First-principles data

compound, symmetry, system, functional, result
TaNbC2, P-6m2, -, PW91, electronic density of states near the Fermi level (within about 0.2 eV) 0.807 states/eV per atom; average vF 3.590 10⁵ m/s
(010)-oriented Fe5Ni surface, Cmmm, 3.9-Å-thick slab, DFT (PBEsol), electronic density of states near the Fermi level (within about 0.2 eV) 1.167 states/eV per atom; near-EF spin polarization -55.55 %; highest spin magnetic moment among all atomic sites 2.701 Bohr magnetons